## SnO₂ with an amorphous structure, reaction Sn-O + HF → Sn-F + H-O of one molecule with one Sn-O bond, at one 2.05 Å bond picked for a low transition state, with the attacked Sn bonded to 5 O, and the leaving O to 3 Sn at angles of 106° and 126° to the bond, before the molecule comes
r²SCAN+rVV10 results
remark: a learned potential made the glass
net charge on the attacked Sn by Bader partitioning: 2.50 e
atoms-in-molecules (AIM) net charge of the leaving oxygen: -1.26 e